With r²SCAN, we obtain for the Pd-Cu-Au compound PdCu<sub>3</sub>Au<sub>4</sub> in No. 123 a DOS at the Fermi level (SOC included) of 0.31 per eV per atom.
Calculations on calcium uranium niobium oxide (CaUNbO<sub>6</sub>) in No. 163 with r2SCAN+U yield a net magnetic moment μ of 0.11 μ_B/atom.
With r²SCAN, we obtain for Sc<sub>4</sub>AuAsSe<sub>2</sub> in No. 10 a CIELAB lightness L* of 66, an a* of 3, a CIELAB yellow-blue coordinate b* of 4 and a CIELAB chroma C* of 5.
With r2SCAN+U, we obtain for CePaV2O8 in C2 a Ce-projected spin moment magnitude from a calculation with spin-orbit coupling of 0.19 μB and a net spin magnetic moment including spin–orbit interaction of 2.99 μB per formula unit.